Hf3Co2PtGe3 (Amm2, #38); SevenNet-l3i5 (machine-learned potential) (remark: doubtful: the cell and its end members may not have kept one structure); HfPtGe–HfCoGe mixing energy (P-62m endmembers as reference) -13.42 meV atom⁻¹